First-principles data

Formula & Symmetry & Case & Method & Remark & Result \\
\hline
NbZr$_3$C$_2$N$_2$ & R$\bar{3}$m, no. 166 & Ta$_{Nb}$, 1 in 4 & PET-OMAD-S (machine-learned potential) & - & substitution energy -0.20 eV \\
Au$_2$Zr & - & (100) surface slab, about 7 Å thick, with Ag for the outermost Au & HSE12s & - & density of states within about 0.2 eV of the Fermi level 0.835 states/eV per atom \\
InCuAg$_4$ & P4/mmm, no. 123 & - & HISS & - & calculated band gap 0.00 eV \\
ordered AlAs$_{0.125}$P$_{0.375}$Sb$_{0.5}$ & R$\bar{3}$m, no. 166 & - & PBEsol & - & density of states within about 0.4 eV of the Fermi level 0.347 states/eV per atom; energy of mixing from Al2AsSb and Al2PSb in the R-3m structure 3.110 meV/atom \\
Cu7Al3 & C2/m & (100) surface, 12.8 Å film & HSE06 & - & work function 4.22 eV \\
NbN & P$\bar{6}$2m, no. 189 & v$_{Nb}^{0}$ (3-fold site), 36-atom cell, N-rich & PBEsol & - & formation energy 2.17 eV \\
ZnBaOS & Pca2$_1$, no. 29 & S$_{i}^{0}$, 32-atom cell, from the pure elements & r2SCAN+D4 & doubtful: it includes the strain energy of another functional's geometry & formation energy 0.44 eV \\
MoZrTi$_2$Se$_8$ & C2/m, no. 12 & - & r2SCAN+rVV10 & - & formation energy -1.14 eV per atom \\